DFT results

PtSe2, sheet | PBE | mean in-plane Young's modulus of the sheet 66.87 N/m
ordered Sc₀.₅In₀.₅N (P4/mmm) | PBEsol | bulk modulus 194 GPa
NbRb₃Se₄ (I4̄2m) | PET-OMat-S (machine-learned potential) | volume 46.9 Å³/atom
Fe₂CTe (Pmc2₁) | PBEsol | net moment 0.22 μB/atom
InGa2N3 (C2221) | PBE (remark: doubtful: it includes the strain energy of another functional's geometry) | energy of formation -0.18 eV/atom
BaZrSe₃ (barium zirconium selenide) (Pnma) | PBEsol | volume 26.4 Å³/atom
MnLiAs (P4/nmm), +1% uniaxial strain along [110] | PBEsol | lattice constant a 3.696 Å | lattice constant c 6.339 Å | density 5.247 g/cm³ | mean distance to the nearest neighbour 2.481 Å | shortest distance from Li to its first shell of neighbours 2.659 Å | longest distance from Li to its first shell of neighbours 2.844 Å; vs experimental value: unstrained MnLiAs (LiMnP type, P4/nmm): density = 4.02 g/cm³ (measured density)
ordered Mg₀.₂Zn₀.₈O (I4̄) | rigid-ion Morse (force field) | elastic constant C44 66.46 GPa
Nb₃Ta₃CN₂ (P3m1), -1.5% biaxial strain in the (0001) plane | PBEsol | lattice constant a 3.056 Å | lattice constant c 14.70 Å | density 12.04 g/cm³ | mean distance to the nearest neighbour 2.152 Å | shortest distance from Ta to its first shell of neighbours 2.142 Å | longest distance from Ta to its first shell of neighbours 2.160 Å
NaCl-type mercury monoxide | PBE | density 11.97 g/cm³ | mean distance to the nearest neighbour 2.467 Å | lattice constant a 4.935 Å | shortest distance from Hg to another atom 2.467 Å; vs experimental value: HgO (red, orthorhombic, Pnma): density = 11.1 g/cm³ (298 K)
ScInAl2N4 (P4/mmm) | PBE (remark: doubtful) | mean electron mass 0.29 m_e
Ga₄N₃Cl₃, two-dimensional crystal, +2% uniaxial strain along a shortest lattice vector, other dimensions held | PBE+D3(BJ) | mean electron mass 0.33 m_e
TaCu₃Se₃S (R3m), +1% biaxial strain in the (11-20) plane | PET-OMAD-S (machine-learned potential) | energy relative to the unstrained cell 0.992 meV/atom | mean in-plane stress, positive in tension 0.724 GPa
TaVO5 (P21/m), +3% biaxial strain in the (010) plane, other dimensions held | PBEsol | hole mass (harmonic mean over directions) 2.591 m_e | energy relative to the unstrained cell 21.92 meV/atom | mean in-plane stress, positive in tension 8.591 GPa
ZrGeSi₂N₄O₂ (P1) | MACE-MPA-0 (machine-learned potential) | energy of formation -1.42 eV/atom
CrIn₂O₆ (P3̄1m), +1.5% uniaxial strain along [0001] | PBEsol | energy relative to the unstrained cell 1.364 meV/atom | uniaxial stress, positive in tension 2.850 GPa